Within r²SCAN+rVV10, yttrium-doped ZrO2 in the polar Pca2_1 phase, Y on 12.5% of cation sites with compensating V_O on 3.12% of O sites ((001) layer strained biaxially by 0%, random alloy modelled by a single Zr28Y4O62 SQS, no domain walls, long axis as 1 and polarization direction as 3, fluorite taken as the nonpolar reference) (remark: a more distorted form of the stress-free polar phase is lower) is found to have a clamped-ion piezoelectric constant e33 of 0.54 C/m², an internal-strain part of the piezoelectric constant e33 of -1.56 C/m² and a clamped-ion elastic constant C33 of 413 GPa. Fe-substituted wurtzite GaN (16.7% cation-site substitution) (fully relaxed, single Ga40Fe8N48 SQS, single domain) was studied in r²SCAN+rVV10 (remark: an electronic state is unsure), where its clamped-ion piezoelectric constant e33 equals -1.00 C/m², its internal-strain part of the piezoelectric constant e33 equals 1.78 C/m² and its clamped-ion elastic constant C33 equals 443 GPa. (In, Gd)-codoped w-AlN with In on 8.33% and Gd on 8.33% of cation sites (fully relaxed, single Al40In4Gd4N48 SQS, single domain) was studied in r²SCAN+rVV10, where its clamped-ion piezoelectric constant e33 equals -0.53 C/m², its internal-strain part of the piezoelectric constant e33 equals 2.01 C/m² and its clamped-ion elastic constant C33 equals 427 GPa. Within r²SCAN+rVV10, (Na, B)-codoped w-ZnO with Na on 16.7% and B on 16.7% of cation sites (fully relaxed, single Zn32Na8B8O48 SQS, single domain) is found to have a clamped-ion piezoelectric constant e33 of -0.49 C/m², an internal-strain part of the piezoelectric constant e33 of 1.82 C/m² and a clamped-ion elastic constant C33 of 323 GPa. Within r²SCAN+rVV10, polar orthorhombic (Pca21) ZrO2 with Sc on 12.5% of the cation sites and compensating vacancies on 3.12% of the O sites ((001) film at 0% biaxial strain, one quasi-random Zr28Sc4O62 cell, single domain, axis 1 the long one and 3 along the polarization as counted from fluorite) (remark: functionals disagree widely) is found to have a clamped-ion piezoelectric constant e33 of 0.52 C/m² and an internal-strain part of the piezoelectric constant e33 of -0.86 C/m².